At the DFT-r2SCAN level, a neutral vacant P site in skutterudite CeRu4P12 (calculated in a cell of 34 atoms) (remark: doubtful: the moment doesn't fit the electron count, so bands are partly filled on this k-mesh) shows a total magnetic moment per cell of 1.222 μB and a highest spin moment of any atom of 0.724 μB.

According to DFT-r2SCAN, a Pt-on-Ni substitution in monoclinic Ru2NiCuAl4 (Cm, no. 8) (1/4 substitution) has an electronic density of states near the Fermi level (within about 0.4 eV) of 0.327 states/eV per atom.

At the DFT-PBEsol level, orthorhombic Ba3HfTi2O9 (Amm2, no. 38) shows a heat of formation of -3.3 eV/atom.

According to WC, the rhombohedral V3Ru4Zn (11-20) surface (R-3m, no. 166) (film 4.2 angstroms in thickness) has an E_vac − E_F of 4.5 eV.

According to DFT-r2SCAN, a neutral Mg vacancy in MgZr2Pt2 (P4/mbm) (30-atom cell) has an electronic density of states near the Fermi level (within about 0.4 eV) of 0.618 states/eV per atom.

According to AM05, a neutral Si interstitial in monoclinic WTi2SiC4 (Pm, no. 6) (32-atom cell, μ_i = μ_i(pure element)) (remark: doubtful: it includes the strain energy of another functional's geometry) has a formation energy E_f of 0.3 eV.

At the BLYP level, the (100) surface of Sr2FeReO6 (I4/m) (5.5 Å film) shows a magnetization M of 0.3 Bohr magnetons per atom.

According to r2SCAN+D3(BJ)-ATM+SOC, Ga substituting for Al in BaZn3Al4 (P4/mmm) (1 in 16) has an electronic density of states near the Fermi level (within about 0.4 eV) of 0.317 states/eV per atom.

According to DFT-HSE06, a (100) surface slab of Au8Ag3 (approximately 13 Å thick, {510} in cubic notation, with platinum replacing the outermost gold) has a calculated E_gap of 0.0 eV.

According to DFT-PBEsol, the (001) surface of InTeS (Cmcm) (14.2 Å film) has an E_vac − E_F of 4.8 eV.

At the DFT-PBEsol level, monoclinic Li3LaAgAu3 (Cm, no. 8) shows a crystal density of 9.695 g/cm3, an average nearest-neighbor distance ⟨d_NN⟩ of 2.686 Å, an average distance from Ag to its 10 nearest neighbors of 2.817 Å and an average distance from Au to its 10 nearest neighbors of 2.872 Å.

At the DFT-PBEsol level, the trigonal Cr2Mn (10-11) surface (P-3m1, no. 164) (film 9.9 angstroms in thickness) shows an E_vac − E_F of 4.1 eV.

According to DFT-HSE06, a Ga-on-Si substitution in tetragonal CeMnSi (P4/nmm, no. 129) (1/8 substitution) has an electronic density of states near the Fermi level (within about 0.4 eV) of 0.758 states/eV per atom.

According to DFT-PBEsol, neutral Mn on the Pt site (site 1 of 4) in tetragonal Sc2MnPt9 (P4/mmm, no. 123) (calculated in a cell of 24 atoms) has an electronic density of states near the Fermi level (within about 0.4 eV) of 0.672 states/eV per atom, a spin polarization near E_F of 22.65 %, a total magnetic moment per cell of 11.86 μB and a highest spin moment of any atom of 3.764 μB.

At the DFT-r2SCAN level, Ni7Cu3 (C2/m) shows an electronic density of states near the Fermi level (within about 0.2 eV) of 0.876 states/eV per atom, a spin polarization near E_F of -64.94 % and a highest spin moment of any atom of 0.666 μB.

According to DFT-PBEsol, tetragonal Sc4Ga2O (I4/mmm, no. 139) has an electronic density of states near the Fermi level (within about 0.2 eV) of 0.557 states/eV per atom, a shear modulus (VRH average) of 51.60 GPa, a VRH Young's modulus of 130.8 GPa, an elastic tensor component C11 of 203.0 GPa, an elastic tensor component C12 of 52.04 GPa and an elastic tensor component C13 of 45.23 GPa.